Compound, Space group, System, Method, Result
CaNb2O6, P-3, -, "an optimally tuned hybrid (PBE-based, with a spin-orbit correction)", calculated band gap indirectness (E_dir − E_g) from the optimally tuned hybrid 0.00 eV
rhombohedral TlPaO₄, "R-3m, No. 166", -, PBEsol, magnetization M 0.00 μB/atom
monoclinic Rb₂SrGeO₄, "Pc, No. 7", -, r²SCAN, density ρ 3.97 g/cm3; crystal binding energy relative to isolated atoms 4.47 eV/atom
tetragonal TlBiTi₂O₆, "I4mm, No. 107", -, r²SCAN, average volume per atom 14.0 A^3/atom
monoclinic LiBH₃, "C2/m, No. 12", -, PBEsol, E_f -0.35 eV/atom
ZnSeO3, Pnma, -, HSE06, calculated bandgap 5.15 eV
orthorhombic ZnICl, "Pna2₁, No. 33", temperature: 300, "Boltzmann equation in PET-OMAD, on a structure that the potential relaxed and DFT didn't", "relative weight of the Wigner coherence term in κ_lat at room temperature (BTE with an ML interatomic potential) 14 %; 4ph share of the total scattering rate of heat-carrying phonons at room temperature (phonon BTE with an ML potential) 29 %; κ-weighted median phonon MFP (MLIP, BTE, 300 K) 8.6 nm"
orthorhombic BSeF, "Amm2, No. 38", start: r²SCAN, G0W0@r2SCAN, lowest direct E_g^QP (G0W0 from r2SCAN) 4.61 eV; energy of the minimum direct gap above E_g in r²SCAN-based G₀W₀ 0.47 eV
CaUO4, R-3m, -, DD-r2SCANH with spin-orbit coupling, calculated bandgap 3.91 eV
rhombohedral Ba₂NH, "R-3m, No. 166", -, r2SCANh, magnetization M 0.00 μB/atom
rhombohedral Rb₂LiAlF₆, "R-3m, No. 166", -, the Bethe-Salpeter equation for an X-ray absorption spectrum (on r2SCAN's bands), X-ray absorption cross section at the first maximum of the lithium K edge from the Bethe–Salpeter equation 19.8 Mb
MoPoO4(SO4), P3m1, -, r2SCAN+D4, density ρ 5.29 g/cm3